DFT results

Q: What does MACE-MPA-0 (machine-learned potential) give for CuZn (R-3m) (+2.25% biaxial strain in the (0001) plane)?
A: The ΔE vs. the undeformed cell is 7.198 meV per atom and the average in-plane stress (σ_xx + σ_yy)/2 (tensile > 0) is 3.706 GPa.

Q: What does GGA-PBE give for InAlPAs (Pmm2)?
A: The cell length a is 4.109 Å, the cell parameter along the b axis is 4.138 Å, the cell length c is 5.848 Å, the mass per unit volume is 4.136 g/cm³, the mean nearest-neighbour distance is 2.477 Å and the shortest P–X distance (X in the first shell) is 2.422 Å.

Task: estimate the PBE+D3(BJ) result for Hf4ZrS2Se8 (P-3m1) (at 4.5 GPa).
Answer: computed bandgap 0.0 eV

Task: estimate the TPSS result for TaMoSe2Te2 (P3m1) (+2.4% biaxial strain in the (0001) plane, other dimensions held).
Answer: computed bandgap 0.0 eV